Q: What does DFT (r2SCAN) give for Ba2Bi2Si4O13 in C2/c?
A: The hydrostatic pressure coefficient of the energy gap is 34.2 meV/GPa, the computed volume deformation potential of the band gap a_V is -2.18 eV, the computed volume deformation potential of the minimum direct band gap is -1.34 eV and the bulk modulus B is 63.6 GPa.

Q: What does r2SCAN+U give for CaVF6 in P-1, no. 2?
A: The hydrostatic pressure coefficient of the energy gap is 1.8 meV/GPa, the computed volume deformation potential of the band gap a_V is -0.01 eV, the computed volume deformation potential of the minimum direct band gap is -0.49 eV, the d ln M/d ln V is -0.01 and the bulk modulus B is 5.0 GPa.

Q: What does r2SCAN+U give for CoAuO2 in R-3m, no. 166?
A: The hydrostatic pressure coefficient of the energy gap is -2.4 meV/GPa, the computed volume deformation potential of the band gap a_V is 0.50 eV, the computed volume deformation potential of the minimum direct band gap is -0.92 eV and the bulk modulus B is 209 GPa.

Task: estimate the DFT (r2SCAN) result for Sr3Pd2O6 in C2/c, no. 15.
Answer: hydrostatic pressure coefficient of the energy gap 11.5 meV/GPa, computed volume deformation potential of the band gap a_V -1.23 eV, computed volume deformation potential of the minimum direct band gap -1.23 eV and bulk modulus B 107 GPa